DFT results

free-standing HfO2 slab (parent phase: monoclinic P21/c, orientation: (011), cation layers: 6), clean surface
functional: r2SCAN+rVV10
remark: the same calculation in HSE06 missed its lab check; the k-mesh can miss a band edge
ionisation energy from the bulk band edge (mean of both faces): 6.35 eV

free-standing ZrO2 slab (parent phase: monoclinic P21/c, orientation: (-111), cation layers: 3), 4 O removed per 44 Å² of each surface, with 2 F added in place of each
functional: HSE06 on r2SCAN+rVV10 geometries
remark: not checked against measurements; the k-mesh can miss a band edge
mean ionization potential (IP) of the top and bottom surfaces: 10.81 eV
mean electron affinity of the two faces: 4.92 eV
computed Eg (counting any surface states): 5.89 eV

free-standing Hf0.5Zr0.5O2 slab (parent phase: monoclinic P21/c, orientation: (010), cation layers: 7), Hf and Zr alternating from plane to plane, clean and uncapped
functional: HSE06 on r2SCAN+rVV10 geometries
remark: not checked against measurements; the k-mesh can miss a band edge
mean ionization potential (IP) of the top and bottom surfaces: 8.99 eV
mean electron affinity of the two faces: 3.79 eV
computed Eg (counting any surface states): 5.20 eV

substrate-free TiO2 film (tetragonal rutile, P42/mnm) with (001) orientation and 10 layers of cations, clean surface
functional: one-shot HSE06 on r2SCAN+rVV10 orbitals and geometries
remark: not checked against measurements; the k-mesh can miss a band edge
mean ionization potential (IP) of the top and bottom surfaces: 6.97 eV

a free-standing (0001) film of 6 cation layers cut from α (corundum, R-3c) Ga2O3, indexed on a 5.0 × 5.0 × 13.4 Å cell, with 2 H2O taken up on each face per 22 Å² cell
functional: r2SCAN+rVV10
remark: not checked against measurements; some molecules are loosely bound and turn easily; sensitive to the arrangement of H; the k-mesh can miss a band edge
mean ionization potential (IP) of the top and bottom surfaces: 7.30 eV
mean electron affinity of the two faces: 3.57 eV
computed Eg (counting any surface states): 3.73 eV